DFT results

| Formula | Case | Method | Remark | Transition level above valence band of amorphous In3GaZn2O8 (+2/+1) [eV] | Transition level above valence band of amorphous In3GaZn2O8 (+1/0) [eV] |
|---|---|---|---|---|---|
| N_O near the a-HfO2/a-In3GaZn2O8 interface | 6.4 Å into the a-In3GaZn2O8 from interface 1 | TASK | one site in one model; a metastable level in HSE06; the glass itself may hold the carrier; includes a wider rearrangement of the stack; the same calculation in HSE06 missed its lab check | 1.44 | 0.04 |
| Mg on In's site with added H near the interface of amorphous Al2O3 on amorphous In3GaZn2O8 | 2.4 Å into the amorphous In3GaZn2O8 from interface 1 | HISS | one site in one model; a metastable level in HSE06; the glass itself may hold the carrier; the same calculation in HSE06 missed its lab check | 2.37 | 0.81 |